Simulation summary

Crystal, System, Method, Remark, Result
α-cristobalite SiO2(101) with 4.9 single silanols per nm², "reaction O-H* + SbBr3 → O-SbBr2* + HBr (first ligand exchange), 1.63 nm² cell", r2SCAN+rVV10, -, QTAIM (Bader) charge of the reacting O atom at the transition state -1.43 e; QTAIM (Bader) charge of the reacting H atom at the transition state 0.45 e; QTAIM (Bader) charge of the reacting Sb atom at the transition state 1.57 e; QTAIM (Bader) charge of the reacting Br atom at the transition state -0.50 e
bare amorphous Al2O3, "ligand transfer O* + TiF4 → O-TiF3* + F*, which hands F to a top Al atom (originally bonded to 3 O), 1.11 nm² cell", r2SCAN+rVV10, one patch of a glass that a learned potential made, TS Bader partial charge on the reacting O atom -1.49 e; TS Bader partial charge on the reacting Al atom 2.58 e; TS Bader partial charge on the reacting Ti atom 2.42 e; TS Bader partial charge on the reacting F atom -0.88 e